Simulation summary

With AM05, we obtain for C1 Cr1 Mn1 Sc2 Si2 (space group Cm) (Cm order with 33% unlike pairs) a near-Fermi-level density of states (DOS, window half-width ≈ 0.4 eV) of 0.609 states/eV per atom, a spin polarization near the Fermi level of 10.64 % and a largest local spin magnetic moment μ_spin of 0.940 μ_B.

Calculations on TaPt4S7Se3 (space group P3m1) with SCAN yield a near-Fermi-level density of states (DOS, window half-width ≈ 0.4 eV) of 0.170 states/eV per atom.

With DFT-PBEsol, we obtain for Mo8 Nb1 W2 (space group C2/m) a near-Fermi-level density of states (DOS, window half-width ≈ 0.4 eV) of 0.566 states/eV per atom.

Calculations on FeNi2B (space group Pnma) (+1.5% biaxial strain in the (001) plane) with DFT (LDA) yield a near-Fermi-level density of states (DOS, window half-width ≈ 0.4 eV) of 0.810 states/eV per atom, a spin polarization near the Fermi level of -47.92 % and a largest local spin magnetic moment μ_spin of 2.249 μ_B.

With mBEEF, we obtain for Hg1 Mn4 O5 (space group I4/m) (spins ferromagnetic) a near-Fermi-level density of states (DOS, window half-width ≈ 0.4 eV) of 0.265 states/eV per atom, a spin polarization near the Fermi level of 84.24 % and a largest local spin magnetic moment μ_spin of 4.469 μ_B.

Calculations on Mn1 Si6 (space group Cmcm) with r²SCAN+rVV10 yield a near-Fermi-level density of states (DOS, window half-width ≈ 0.4 eV) of 0.350 states/eV per atom.

Calculations on Ca1 Ni2 O4 Sb2 Se2 (space group I4/mmm) with DFT (LDA) yield a near-Fermi-level density of states (DOS, window half-width ≈ 0.4 eV) of 0.498 states/eV per atom.

Calculations on Ca1 Cd1 O8 Ti4 (space group Amm2) with DFT-r2SCAN yield a near-Fermi-level density of states (DOS, window half-width ≈ 0.4 eV) of 0.415 states/eV per atom.

Calculations on Al6 Sc1 Y2 Zn6 (space group Fmmm) (+2.4% uniaxial strain along [001]) with DFT-r2SCAN yield a near-Fermi-level density of states (DOS, window half-width ≈ 0.4 eV) of 0.275 states/eV per atom, an energy difference ΔE with respect to the unstrained lattice of 4.070 meV per atom and a uniaxial tensile stress (negative in compression) of 2.591 GPa.

Calculations on ordered Fe3Al0.5Ga0.5Si2 (space group P6/mmm) with DFT-r2SCAN yield a near-Fermi-level density of states (DOS, window half-width ≈ 0.4 eV) of 0.436 states/eV per atom, a spin polarization near the Fermi level of -29.69 %, a G_Hill of 102.2 GPa, a VRH-averaged elastic modulus E of 249.8 GPa, an elastic stiffness coefficient c11 of 323.4 GPa and an elastic stiffness coefficient c12 of 86.80 GPa.

Calculations on Ag1 Cu1 Ni12 Zn2 (space group Cmmm) with DFT-PBEsol yield a near-Fermi-level density of states (DOS, window half-width ≈ 0.4 eV) of 1.339 states/eV per atom, a spin polarization near the Fermi level of -42.99 % and a largest local spin magnetic moment μ_spin of 0.476 μ_B.

With DFT-r2SCAN, we obtain for Al2 Cu3 Zn1 (space group Imma) (-1.2% biaxial strain in the (001) plane) a near-Fermi-level density of states (DOS, window half-width ≈ 0.4 eV) of 0.164 states/eV per atom, an energy difference ΔE with respect to the unstrained lattice of 3.756 meV per atom and an average in-plane stress (tensile positive) of -3.718 GPa.

Calculations on Mn5 Pt1 (space group Cmmm) (+2.25% shear strain between [001] and [100]) with LDA (VWN) yield a near-Fermi-level density of states (DOS, window half-width ≈ 0.4 eV) of 1.117 states/eV per atom and a largest local spin magnetic moment μ_spin of 2.206 μ_B.

Calculations on Co5 Ge6 Ni1 Zr1 (space group Cmm2) (+2% biaxial strain in the (010) plane, other dimensions held) with DFT-r2SCAN yield a near-Fermi-level density of states (DOS, window half-width ≈ 0.4 eV) of 0.688 states/eV per atom, a spin polarization near the Fermi level of -27.72 %, a largest local spin magnetic moment μ_spin of 1.428 μ_B and an average in-plane stress (tensile positive) of 6.418 GPa.

With DFT-PBEsol, we obtain for S5 Ta1 W1 (space group C2/c) (at 1.5 GPa) a near-Fermi-level density of states (DOS, window half-width ≈ 0.4 eV) of 0.531 states/eV per atom.

Calculations on Cr2 O1 (space group Pbcn) with DFT-r2SCAN yield a near-Fermi-level density of states (DOS, window half-width ≈ 0.4 eV) of 0.893 states/eV per atom, a G_Hill of 123.9 GPa, a VRH-averaged elastic modulus E of 322.8 GPa, a VRH Poisson's ratio of 0.303, a polycrystalline longitudinal sound velocity of 7.951 km s⁻¹ and a transverse sound velocity v_t of the polycrystalline aggregate of 4.229 km s⁻¹.

With DFT (LDA), we obtain for Pt2NiAl3 (space group I-42d) a near-Fermi-level density of states (DOS, window half-width ≈ 0.4 eV) of 0.571 states/eV per atom.

With DFT-r2SCAN, we obtain for Bi3 Pd8 Sb1 Sr4 (space group Fmm2) (+1.5% biaxial strain in the (010) plane) a near-Fermi-level density of states (DOS, window half-width ≈ 0.4 eV) of 0.439 states/eV per atom, an energy difference ΔE with respect to the unstrained lattice of 3.287 meV per atom and an average in-plane stress (tensile positive) of 1.349 GPa.

With DFT-PBEsol, we obtain for Cd2 In3 Mn1 S8 (space group R-3m) (on the lattice of Mg2In3MnS8) a near-Fermi-level density of states (DOS, window half-width ≈ 0.4 eV) of 0.221 states/eV per atom, a spin polarization near the Fermi level of 24.89 % and a largest local spin magnetic moment μ_spin of 3.511 μ_B.

With BEEF-vdW, we obtain for Ba1 O8 V3 (space group C2/m) (-1% biaxial strain in the (001) plane) (remark: doubtful: the average over energy may be far from the value at the Fermi level itself, and can even change the other way) a near-Fermi-level density of states (DOS, window half-width ≈ 0.4 eV) of 0.283 states/eV per atom.

Calculations on Ge1 Se3 Sn2 Te1 (space group P1) (P1 order with 46% unlike pairs) with r²SCAN+SOC yield a near-Fermi-level density of states (DOS, window half-width ≈ 0.4 eV) of 0.327 states/eV per atom.

With AM05, we obtain for CMn2 (space group C2/m) (spins parallel) a near-Fermi-level density of states (DOS, window half-width ≈ 0.4 eV) of 1.076 states/eV per atom, a spin polarization near the Fermi level of 42.00 % and a largest local spin magnetic moment μ_spin of 1.557 μ_B.

Calculations on Ir4 Nb3 Ru5 (space group Pmmm) with MS1 yield a near-Fermi-level density of states (DOS, window half-width ≈ 0.4 eV) of 0.780 states/eV per atom.

Calculations on Cd4 Se2 Sn3 Te5 (space group R3m) (on the lattice of Pb4Sn3Se2Te5) with DFT-r2SCAN yield a near-Fermi-level density of states (DOS, window half-width ≈ 0.4 eV) of 0.186 states/eV per atom.